First-principles data

TlNaGeF6 in F-43m, (110)-oriented surface, slab thickness = 11.7 Å by PET-MAD-S 1.6 (machine-learned potential) => E_surf 0.30 J/m2
Mo3Al in Immm, (010) surface, 8.8 Å film by PBEsol => E_surf 2.66 J/m2
ordered W0.5Mo0.5N in Imm2, (100)-oriented surface, slab thickness = 4.3 Å by SevenNet-l3i5 (machine-learned potential) => E_surf 1.64 J/m2
Al4CuRh in I422, (100)-oriented surface, slab thickness = 9.0 Å by PBEsol => E_surf 1.70 J/m2
Cu3Au-type Ir3Sc, (111)-oriented surface, slab thickness = 11.2 Å by PBEsol => E_surf 2.34 J/m2
Rb2O in R-3m, (10-11) surface, 18.2 Å film by PBE => E_surf 0.16 J/m2
Ti3CN2 in Cmmm, (010)-oriented surface, slab thickness = 6.4 Å by r2SCAN => E_surf 1.64 J/m2
ZnSe, (110)-oriented surface, slab thickness = 13.9 Å by rev-vdW-DF2 (remark: doubtful: it includes the strain energy of another functional's geometry) => E_surf 0.49 J/m2; vs experimental value: surface energy = 0.6 J/m² ((110) face, fracture energy, fracture experiments)
AlGa2AsSb2 in P3m1, (11-20)-oriented surface, slab thickness = 4.3 Å by vdW-DF-cx (remark: doubtful: it includes the strain energy of another functional's geometry) => E_surf 0.56 J/m2
ordered Mg0.5Cd0.25Zn0.25O in P4mm, (110)-oriented surface, slab thickness = 8.9 Å by MACE-MPA-0 (machine-learned potential) => E_surf 0.54 J/m2
HfZrN2 in P-6m2, (11-20) surface, 9.5 Å film by PBEsol (remark: doubtful: it includes the strain energy of another functional's geometry) => E_surf 2.77 J/m2
Ta in Im-3m, (001) surface, 6.6 Å film by SevenNet-0 (machine-learned potential) => E_surf 2.73 J/m2; vs experimental value: Ta (bcc, Im-3m): mean surface energy = 2.8 J/m²
Zn2CaSb2 in P-3m1, (11-20)-oriented surface, slab thickness = 8.8 Å by LDA => E_surf 0.69 J/m2
AlP in R-3m, (0001) surface, 6.6 Å film by revTPSS => E_surf 0.65 J/m2
AgPt in P-6m2, (11-20)-oriented surface, slab thickness = 7.0 Å by EAM (force field) => E_surf 1.83 J/m2
AgLaSb2 in P4/nmm, (100)-oriented surface, slab thickness = 8.8 Å by PBEsol => E_surf 0.98 J/m2
FeTi2S2Se2 in C2/m, (001) surface, 15.7 Å film by PBEsol (remark: doubtful) => E_surf 1.37 J/m2
MoSi3C4 in P3m1, (11-20)-oriented surface, slab thickness = 7.7 Å by rev-vdW-DF2 (remark: doubtful: it includes the strain energy of another functional's geometry) => E_surf 2.65 J/m2
VTiC2 in R-3m, (10-10)-oriented surface, slab thickness = 5.2 Å by PW91 (remark: doubtful: it includes the strain energy of another functional's geometry) => E_surf 3.61 J/m2
ordered Mg0.5Zn0.5Te in P3m1, (11-20)-oriented surface, slab thickness = 13.4 Å by PBE => E_surf 0.22 J/m2
CrB-type SrSi in Cmcm, (001)-oriented surface, slab thickness = 6.1 Å by SevenNet-l3i5 (machine-learned potential) => E_surf 0.57 J/m2
Cu2SrO3 in Pmmn, (100)-oriented surface, slab thickness = 3.9 Å by AM05 (remark: doubtful: it includes the strain energy of another functional's geometry) => E_surf 1.05 J/m2
Al2CTe in R3m, (11-20)-oriented surface, slab thickness = 9.1 Å by WC (remark: doubtful: it includes the strain energy of another functional's geometry) => E_surf 0.58 J/m2
BaHfZn2 in P4/mmm, (110) surface, 9.9 Å film by PET-MAD-S 1.6 (machine-learned potential) => E_surf 0.71 J/m2